Computed values

LiGeBiS₃ in P3m1 by MACE-MPA-0 (machine-learned potential) → shear modulus (Hill average) 19.03 GPa, Young's modulus (Hill average) 50.48 GPa, elastic constant C11 81.70 GPa, elastic constant C12 37.54 GPa, elastic constant C13 32.46 GPa, elastic constant C33 70.01 GPa
MoTaCN in P3m1, ordered P3m1 structure with 19% unlike-atom pairs by PET-MAD-S 1.6 (machine-learned potential) → shear modulus (Hill average) 170.1 GPa, Young's modulus (Hill average) 425.9 GPa, elastic constant C11 470.6 GPa, elastic constant C12 148.8 GPa, elastic constant C13 198.1 GPa, elastic constant C33 564.5 GPa